DFT results

## bare α-Al2O3(0001), surface Al atom (bonded to 3 O, and to F of the adsorbate; 0.6 Å above the adsorbate-free surface's top heavy atom) beside intact adsorbed MoF6, coverage 0.73 per nm²
PBEsol ΔSCF on r²SCAN+rVV10 geometries results
remark: its lab check passed, but had no case like this; partly dissociated, with a bond stretched by over 18%; at best metastable, as a reacted form is lower; a bond of the surface opens
E_B(Al 2p3/2) − E_B(substrate Al 2p3/2): 0.83 eV

## wz-GaN with a cation-site Sc concentration of 8.33%, (0001) film, biaxial strain ε = -3%, one Ga₄₄Sc₄N₄₈ quasirandom cell, lowest-lying unconstrained +P to −P path found, 48 f.u.
HSE06 on r²SCAN+rVV10 geometries results
remark: not checked against measurements
activation barrier for ferroelectric switching: 111.6 meV per formula unit

## reaction NH* → H* + N* on Sc/Si-terminated ScSi(010) (axes c < a < b)
r²SCAN+rVV10//rev-vdW-DF2 results
remark: the same calculation in rev-vdW-DF2 missed its lab check; the program warned about an electronic state
forward barrier E_a,fwd, referenced to the adsorbed reactant: 1.42 eV

## a shorted capacitor of polar (Pca21) ZrO2 (001) between Pt(111) electrodes, 8 cation planes thick, fcc Pt strained to fit the film, abrupt single-domain model, polarization counted from cubic fluorite, planes counted from the interface that the polarization points away from
r²SCAN+rVV10 results
remark: not checked against measurements; the electrode is strained by up to 5.3%; an electrode reconstructed
out-of-plane polar displacement of cations relative to anions in cation layer 2: 0.30 Å
out-of-plane polar displacement of cations relative to anions in cation layer 3: 0.31 Å
out-of-plane polar displacement of cations relative to anions in cation layer 4: 0.31 Å
out-of-plane polar displacement of cations relative to anions in cation layer 5: 0.31 Å
out-of-plane polar displacement of cations relative to anions in cation layer 6: 0.32 Å
out-of-plane polar displacement of cations relative to anions in cation layer 7: 0.34 Å

## cyclo-C(CHCH)CHCHCHCH adsorbed on Ru(0001)
r²SCAN+rVV10//rev-vdW-DF2 results
remark: the same calculation in rev-vdW-DF2 missed its lab check
formation energy referenced to gas-phase CH₄ and H₂: 5.85 eV

## Ti(0001) with adsorbed HCl and no other surface species or termination layer, coverage 0.84 per nm², reacted: split into Cl (on Ti) and H (on Ti), 1 Cl-H bond opened
rev-vdW-DF2 results
remark: the program warned about an electronic state
minimum Cl-Ti distance between adsorbate Cl and surface Ti: 2.49 Å

## atomic O(ads) layer on ZrSi₂(021) (Si-term., c < a < b), in-plane cell area 0.92 nm²
harmonic free energies on rev-vdW-DF2 results
remark: not checked against measurements; rough, and ignores reactions; a lower bound, as no denser layer was counted
equilibrium coverage at 200 °C and 10 Pa O₂: 17.5 per nm²
equilibrium coverage at 300 °C and 10 Pa O₂: 17.5 per nm²
equilibrium coverage at 400 °C and 10 Pa O₂: 17.5 per nm²

## one Ni atom on free-standing monolayer 1H-MoSe2 with two Se vacancies, one in each face and as close as they can be, at the transition state for passing through
r²SCAN+rVV10 results
remark: the spin state depends on the k-mesh; the top is a crossing of two electronic states
Hirshfeld spin moment of Ni: 0.00 Bohr magnetons
net spin moment: 0 Bohr magnetons

## thermal ALD of Ni2Si on Ni-terminated δ-Ni2Si(100) (axes b < a < c) from Ni(CH2CHCH2)Cp, then SiH3N(CH3)2, doses: 10 Pa for 2 s then 100 Pa for 10 s, with 5 s purges
a mean-field microkinetic model on r²SCAN+rVV10//rev-vdW-DF2 (worse than guessing on published processes) results
remark: this model missed its lab check; growth from the precursor alone may be false; the precursor already loosens a ligand as it lands; the model has no sink for the precursor's carbon, so any that stays limits growth; saturation is unsure, as dense layers rebuild the surface; no growth of Ni2Si, with solid C favoured; that may be false, as this functional puts deposition too far uphill
net number of Ni atoms deposited per unit area per cycle at 200 °C: 0.00 atoms/nm²
net number of Si atoms deposited per unit area per cycle at 200 °C: 0.00 atoms/nm²
net number of Ni atoms deposited per unit area per cycle at 300 °C: 0.00 atoms/nm²
net number of Si atoms deposited per unit area per cycle at 300 °C: 0.00 atoms/nm²
net number of Ni atoms deposited per unit area per cycle at 400 °C: 0.00 atoms/nm²
net number of Si atoms deposited per unit area per cycle at 400 °C: 0.00 atoms/nm²

## dissociation of adsorbed CH₃NH₂ into adsorbed CH₃NH and H on the Co/Si-terminated CoSi₂(110) surface
rev-vdW-DF2 results
remark: not checked against measurements
energy change of the surface reaction, each species adsorbed on its own: -0.36 eV

## Ta(CH₃)₂Cl₂/TaSi₂(101̄2) (Si-terminated)
rev-vdW-DF2 results
remark: this method missed its lab check; the surface itself rearranges; some starts fell apart, so it may be short-lived
ΔE_f [Ta(s), CH₄(g), HCl(g), H₂(g) reference]: -1.26 eV

## the reaction CH3CCH3* → CH3CCH2* + H* on Al-terminated γ-TiAl(110)
r²SCAN+rVV10//rev-vdW-DF2 results
remark: not checked against measurements; the slab's lower magnetic state isn't used
energy change of the surface reaction, each species adsorbed on its own: -0.66 eV

## amorphous SiO₂ surface with an OH density of 4.1 nm⁻², reaction C3H9OSi* + H* → C3H10OSi at a full inhibitor layer of (dimethylamino)trimethylsilane (bound by SiMe3(NMe2) + H* → SiC3H9* + C2H7N; 2.8 per nm²), A = 1.45 nm² per cell
transition-state theory on r²SCAN+rVV10 results
remark: this method missed its lab check on layers' densities and losses; one patch of a glass that a learned potential made; the slab has a lower form; with estimated vibrations
E_a for desorption of the gaseous product (Arrhenius, 250 °C): 0.57 eV
base-10 logarithm of the Arrhenius A factor for release of the gaseous product from the surface, in s⁻¹, at 250 °C: 17.3
log10 k_des (k_des in s⁻¹) for the gaseous product at 250 °C: 11.8

## hydrogen-terminated Si(001)-2×1 surface with SB steps in the non-rebonded configuration, reaction SiHCl3(g) + H* → SiHCl2* + HCl(g) (exchange with a surface group; the two bonds swap partners) at a surface Si atom at a step's edge, A = 4.73 nm² per surface cell
ωB97M-V//r²SCAN+rVV10 with a CCSD(T) cluster correction results
remark: not checked against measurements
adsorption energy prior to reaction, negative for binding: -0.38 eV
reaction energy ΔE, separated reactants → separated products: 0.76 eV
pre-desorption reaction energy, from separated reactants to adsorbed products: 0.53 eV
energy needed to release the adsorbed product into the gas phase: 0.23 eV

## Si₃N₄ on the polar planes of Al₀.₂₅Ga₀.₇₅N, N atom (bonded to 3 Si at 1.71 to 1.80 Å; 0.0 Å from the defect's centre; 3.2 Å into the amorphous Si3N4 from the interface at the metal face (0001) of Al0.25Ga0.75N) at an N dangling bond (backed by two Si) (charge -1; 3.2 Å into the amorphous Si3N4 from the interface at the metal face (0001) of Al0.25Ga0.75N) in a stack
HSE06 results
remark: one small model of the interface; the defect has rebonded away from its first site
ground-state N partial charge from intrinsic atomic orbitals: -1.14 e

## Sc,Nb-codoped polar orthorhombic HfO₂ (Pca2₁) with 12.5% Sc and 12.5% Nb on the cation sites, zero pressure, one Hf₂₄Sc₄Nb₄O₆₄ SQS
r²SCAN+rVV10 results
O effective coordination number: 3.4
average first-shell bond length of O: 2.115 Å